Calculations on NbVPt14 intermetallic (space group P-1) with SevenNet-0 (machine-learned potential) yield a mean atomic volume of 15.7 Å³/atom.

Calculations on Ta2Co3Si (space group P63/mmc) with r²SCAN yield a calculated band-gap energy of 0.00 eV.

With PET-MAD-S 1.6 (machine-learned potential), we obtain for Cd3SnS3Se (space group P4/mmm) a second-order elastic constant C$_{44}$ of 25.87 GPa, a VRH Poisson's ratio of 0.299, a longitudinal acoustic velocity (polycrystalline average) of 4.219 km s⁻¹, a transverse elastic wave velocity in the polycrystal of 2.259 km s⁻¹ and a Debye temperature Θ$_D$ from the average sound velocity of 269.0 K.

With HSE, we obtain for Ti2Nb3CrN6 (space group P3m1) a magnetic moment per atom of 0.16 μB per atom.

With HSE, we obtain for Fr$_4$K$_2$ICl$_5$ (space group P$\bar{3}$m1, trigonal) (at 2 GPa) a lattice constant a of 4.743 Å, a lattice parameter c of 23.86 Å, a density of 4.552 g/cm3, an average distance from each atom to its closest neighbor of 3.342 Å, a smallest first-neighbour distance of francium of 3.440 Å and a maximum first-shell bond length around francium of 3.445 Å.

Calculations on VNi (space group P4/mmm, tetragonal) with r²SCAN yield a calculated band-gap energy of 0.00 eV.

Calculations on Pd$_5$Sn$_2$ (space group P4/mmm, tetragonal) with MACE-MPA-0 (machine-learned potential) yield a wavenumber of the lowest-lying optical phonon at the Brillouin zone centre (negative if imaginary) of 80.54 cm⁻¹.

Calculations on K$_2$HgSnS$_2$Te$_2$ (space group Fmm2, orthorhombic) with r²SCAN (remark: doubtful: the gap is so narrow that the bands may be crossed or inverted) yield a calculated smallest valence-to-conduction band gap at the same k-point of 0.460 eV.